Simulation summary

Si (001) (2×1 phase, H-capped elsewhere), band of the Si-Cl stretch of Cl bonded to Si (one mode per cell) at the reacting site after the step SiH2Cl2(g) → SiH2Cl* + Cl* (at neighbouring atoms of two dimers in one row (bare Ge and bare Ge)), 2.4 nm² surface cell; GGA-PBEsol (remark: not checked against measurements; the product may have lower forms); infrared intensity per cell for polarization perpendicular to the surface: 20 km/mol
a-SiO2 with 4.1 surface OH sites per nm², band of the bend of OH bonded to Si (mixed with the antisymmetric Si-O stretch of OH bonded to Si; the 3rd highest in wavenumber of 4 such; one mode per cell) at the reacting site before the step O-H* + HfCl4 → O-HfCl3* + HCl, 1.5 nm² surface cell; r2SCAN+rVV10 (remark: not checked against measurements; one small patch, and a learned potential made the glass); infrared intensity per cell for polarization perpendicular to the surface: 5.4 km/mol